Calculated properties

Formula, Symmetry, Theory, Remark, Mixing enthalpy with respect to R-3c In2O3 and R-3c Al2O3 [meV/atom]
AlInO3, R3c, LDA, doubtful: it includes the strain energy of another functional's geometry, 40.56